DFT results

* bare monoclinic HfO2(-111), Cl atom (in Cl3Si; bonded to Si, and to Hf of the surface; Cl-Si 2.15 Å, Cl-surface Hf 2.93 Å) of the adsorbed product of the step SiCl3* → SiCl2* + Cl* (earlier: Si2Cl6 dissociates at its bond to SiCl3; SiCl3 = trichlorosilyl), coverage 0.76 per nm²: r2SCAN ΔSCF on r2SCAN+rVV10 geometries (remark: its lab check passed, but had no case like this; the product may have lower forms) BE(Cl 2p3/2) relative to E$_{vac}$ of the surface prior to adsorption (single-line experimental calibration) 204.24 eV